DFT results

Compound & Space group & Theory & Result \\
\hline
HfN2Ti & P6_3/mmc & r²SCAN & electrons per atom (filled shells, Hf 5d) 2.3; band centre from the Fermi level (filled shells, Hf 5d) -5.48 eV; electrons per atom (filled shells, Ti 3d) 2.6; band centre from the Fermi level (filled shells, Ti 3d) -3.13 eV; electrons per atom (filled shells, N 2p) 4.1; band centre from the Fermi level (filled shells, N 2p) -5.56 eV \\
Rb2Pt(H2O2)(CN)4 & C2/c & r²SCAN & electrons per atom (filled shells, O 2p) 4.5; band centre from the valence band top (filled shells, O 2p) -4.83 eV; electrons per atom (filled shells, N 2p) 3.7; band centre from the valence band top (filled shells, N 2p) -3.72 eV; electrons per atom (filled shells, H 1s) 0.3; band centre from the valence band top (filled shells, H 1s) -7.76 eV \\
NbWFe4 & F-43m & r²SCAN & electrons per atom (filled shells, Nb 4d) 4.4; band centre from the Fermi level (filled shells, Nb 4d) -2.45 eV; electrons per atom (filled shells, W 5d) 5.1; band centre from the Fermi level (filled shells, W 5d) -2.32 eV; electrons per atom (filled shells, Fe 3d) 6.7; band centre from the Fermi level (filled shells, Fe 3d) -2.73 eV \\
AlPd2Pt6 & P4_2/mnm & r²SCAN & electrons per atom (filled shells, Pd 4d) 9.2; band centre from the Fermi level (filled shells, Pd 4d) -3.06 eV; electrons per atom (filled shells, Pt 5d) 9.0; band centre from the Fermi level (filled shells, Pt 5d) -3.33 eV; electrons per atom (filled shells, Al 3p) 2.1; band centre from the Fermi level (filled shells, Al 3p) -4.67 eV \\
BeCl2H6N2 & P2_1/c & r2SCAN+rVV10 & electrons per atom (filled shells, N 2p) 4.3; band centre from the valence band top (filled shells, N 2p) -4.90 eV; electrons per atom (filled shells, H 1s) 0.5; band centre from the valence band top (filled shells, H 1s) -5.82 eV; electrons per atom (filled shells, Cl 3p) 5.5; band centre from the valence band top (filled shells, Cl 3p) -0.84 eV \\
AuBa2PPd6 & C2/m & r²SCAN & electrons per atom (filled shells, P 3p) 3.6; band centre from the Fermi level (filled shells, P 3p) -4.57 eV \\
VCoNiZn & F-43m & r²SCAN & electrons per atom (filled shells, V 3d) 4.1; band centre from the Fermi level (filled shells, V 3d) -2.22 eV; electrons per atom (filled shells, Co 3d) 7.9; band centre from the Fermi level (filled shells, Co 3d) -2.37 eV; electrons per atom (filled shells, Ni 3d) 8.8; band centre from the Fermi level (filled shells, Ni 3d) -2.55 eV \\
MgNbRu2 & Fm-3m & r²SCAN & electrons per atom (filled shells, Nb 4d) 4.1; band centre from the Fermi level (filled shells, Nb 4d) -2.67 eV; electrons per atom (filled shells, Ru 4d) 7.5; band centre from the Fermi level (filled shells, Ru 4d) -2.11 eV \\
LaGaO3 & Imma & r²SCAN & electrons per atom (filled shells, La 5d) 1.1; band centre from the valence band top (filled shells, La 5d) -2.25 eV; electrons per atom (filled shells, La 4f) 0.2; band centre from the valence band top (filled shells, La 4f) -1.48 eV; electrons per atom (filled shells, Ga 4s) 0.5; band centre from the valence band top (filled shells, Ga 4s) -5.83 eV \\
As2GePd6 & P-62m & r²SCAN & electrons per atom (filled shells, Pd 4d) 9.2; band centre from the Fermi level (filled shells, Pd 4d) -3.51 eV; electrons per atom (filled shells, Ge 4s) 1.4; band centre from the Fermi level (filled shells, Ge 4s) -10.04 eV; electrons per atom (filled shells, Ge 4p) 2.8; band centre from the Fermi level (filled shells, Ge 4p) -4.79 eV \\
Eu2Ir3Ga9 & Cmcm & r²SCAN & electrons per atom (filled shells, Eu 5d) 2.1; band centre from the Fermi level (filled shells, Eu 5d) -3.27 eV; electrons per atom (filled shells, Eu 4f) 6.7; band centre from the Fermi level (filled shells, Eu 4f) -0.36 eV; electrons per atom (filled shells, Ir 5d) 8.0; band centre from the Fermi level (filled shells, Ir 5d) -2.89 eV \\
C6H9Br2IN2 & P-1 & r2SCAN+rVV10 & electrons per atom (filled shells, I 5p) 4.8; band centre from the valence band top (filled shells, I 5p) -1.53 eV; electrons per atom (filled shells, Br 4p) 5.4; band centre from the valence band top (filled shells, Br 4p) -1.57 eV \\